Computed values

Task: estimate the hybrid DFT (HSE06) result for Va_As in zinc-blende gallium monoarsenide (F-43m) (charge +2, spin 1/2, about C3v symmetry, nucleus: As with 4 Ga at 2.45 to 2.46 Å, 6.03 Å from the atom with the most spin, mean of 6 alike) (remark: this charge is never the stable one; the sign means little, as η is near 1).
Answer: eQV_zz/h at the ⁷⁵As nucleus 9.22 MHz and asymmetry parameter of the electric-field-gradient (EFG) tensor 0.96